Compound & Symmetry & System & Theory & Remark & Result \\
\hline
Rb₂Sn₂O₃ & R-3m, No. 166 & - & DD-r2SCANH with spin-orbit coupling & - & E_g^dir − E_g (DD-r2SCANH) 0.00 eV \\
Ba₂PdAu & P2₁/m, No. 11 & - & r2SCAN & - & heat of formation -0.7 eV per atom \\
Ra₃LaCoO₆ & R-3c, No. 167 & - & r2SCAN & - & cell volume per atom 17 Å³ per atom \\
Zr₂ReRh(211) surface & Fm-3m, No. 225 & - & r2SCAN+rVV10 & - & work function φ 3.6 eV \\
LiMg₂F₅ & Pmn2₁, No. 31 & - & r2SCAN & - & heat of formation -3.6 eV per atom \\
RbYO₂(10-14) surface & R-3m, No. 166 & - & r2SCAN+rVV10 & - & E_vac − E_VBM (semilocal DFT) 4.09 eV; electron affinity at the semilocal level -0.02 eV \\
CsSb₄O₆I & P6/mmm, No. 191 & - & r2SCAN+rVV10 & - & volumetric mass density 5.04 g/cm³; energy above the lowest-energy combination of other phases 36 meV per atom; atomization energy per atom 4.01 eV per atom \\
beryllium dihydroxide & P-4m2, No. 115 & - & HSE06 & - & calculated minimum direct band gap 6.66 eV \\
KLiBi₂O₆ & P-31m, No. 162 & - & r2SCAN & - & ε_elec from r2SCAN 3.39 \\
AcTc₄Si₂(010) surface & Cmmm, No. 65 & another cut & PBE & - & specific surface energy 1.4 J/m^2 \\
Ba₃Al₂Si₂ & Immm, No. 71 & - & r2SCAN & - & volumetric mass density 3.91 g/cm³; energy above the lowest-energy combination of other phases -21 meV per atom; atomization energy per atom 3.69 eV per atom; electronic density of states at the Fermi level N(E_F) 0.39 per eV per atom \\
Si: the Si(001) surface with 2 B, 1 Si and 3 H added, structure 908456 & - & - & our DFT code (PBEsol) & - & energy change from the start 0.02 eV \\
YMgGeH & P-6m2, No. 187 & - & r2SCAN & - & heat of formation -0.6 eV per atom \\
diamond (C), doped with 10^17.4 cm⁻³ B, grown at 830 °C & - & - & our DFT code (r2SCAN) & in holes, at the solubility limit & common logarithm of the doping limit per cubic centimetre 17.19 \\
Ba₂PbMnO₆ & Fm-3m, No. 225 & - & r2SCAN+U & - & heat of formation -2.2 eV per atom \\
Rb₂Zn₃S₄ & Ibam, No. 72 & - & r2SCAN (on a learned potential's structures, which DFT didn't relax again where its forces were small, with any size correction from that potential's own relaxations) & - & activation energy for zinc vacancy hopping 0.40 eV \\
strained GaP:Mg with N_Mg = 5×10¹³ cm⁻³ and ε = +0.6% & - & - & VASP (r2SCAN) & the next with an even envelope & spacing to the next energy level 33.3 meV \\
LaCoSn₂(010) surface & Cmcm, No. 63 & no spin & r2SCAN+rVV10 & - & work function φ 4.5 eV \\
NaAgO₂ & C2/m, No. 12 & - & r2SCAN & - & net magnetic moment μ 0.0 μB/atom \\
SnS, doped with 10^19.6 cm⁻³ Na, grown at 625 °C with anion share 0.3 & - & - & VASP (PBEsol) & - & common logarithm of the number of holes per cubic centimeter 19.61; acceptor ionisation energy 0.00140 eV; log₁₀(compensating charge density/cm⁻³) 16.04; supersaturation of the dopant -0.313 eV \\
GaAs co-doped with 10^16.5 cm⁻³ Mg and 10^15 cm⁻³ O and grown at 800 °C with an anion share of 0.05 & - & - & HSE (33% exact exchange) defect energies with PBEsol corrections in mass action & - & common logarithm of the number of holes per cubic centimeter 16.49; log₁₀(compensating charge density/cm⁻³) 14.23 \\
SrAuSn₃(112) surface & I4mm, No. 107 & - & PBE & - & specific surface energy 0.3 J/m^2 \\
Er2ScNi2 & R-3 & - & r2SCAN & - & cell volume per atom 20 Å³ per atom \\
CsAs4O6Br & P6/mmm & - & HSE06 & - & calculated VBM–CBM gap 4.2 eV \\